First-principles data

[r2SCAN+rVV10] Zn₂Ga₂Sn (P3̄m1), lattice fixed to that of Au₂Ga₂Sn: density of states N(E) averaged over approximately EF ± 0.2 eV = 0.392 states/eV per atom
[DFT (r2SCAN)] CoB (Pnma), (001)-plane biaxial strain: +1.6%: density of states N(E) averaged over approximately EF ± 0.2 eV = 0.239 states/eV per atom, ΔE vs. the undeformed cell = 6.265 meV/atom, average in-plane normal stress (+ tensile, − compressive) = 7.891 GPa